DFT results

- Hf3RhS6 (R-3), (11-20) surface, 9.1 Å film: GGA-PBEsol work function 5.13 eV
- ordered PtGe₀.₅Sn₀.₅ (Pmmn), (100) surface plane, film thickness 7.9 Å: HSE work function 4.69 eV
- Sr3Cu4Al2 (C2/m), (110) surface, 12.0 Å film: optB88-vdW work function 2.24 eV
- TiMo4 (R-3m), (0001) surface, 18.1 Å film: optB86b-vdW work function 4.18 eV
- NbNiPZr (P2₁/m), (010) surface plane, film thickness 8.9 Å: HISS work function 3.70 eV
- NNi₂Sn₂Sr₂ (C2/m), (010) surface plane, film thickness 4.2 Å: GGA-PBEsol work function 3.13 eV
- Co₄MnNi₄, (100) film, ~11 Å thick, indexed on the ordered crystal's axes: vdW-DF2 work function 4.92 eV
- In8GaBi2 (Immm), (010) surface, 8.0 Å film: GGA-PBEsol work function 3.99 eV